First-principles data

Calculations on ZnSrF4 (space group #88) with hybrid DFT (HSE06) yield a calculated band gap of 7.61 eV.